DFT results

When the reaction Mo(PhEt)2 → C16H19Mo* + H* (by C-H scission; Mo(PhEt)2 = bis(ethylbenzene)molybdenum) at a full inhibitor layer of 3-hexyne (bound by hexyne → C6H9* + ½ H2; 3.3 per nm²), less one molecule per cell, on bare Mo(110) (1.54 nm² cell) is calculated with r2SCAN+rVV10, the Bader charge of the reacting Mo atom at the transition state is 0.17 e, the Bader charge of the reacting C atom at the transition state is -0.27 e and the Bader charge of the reacting H atom at the transition state is -0.21 e.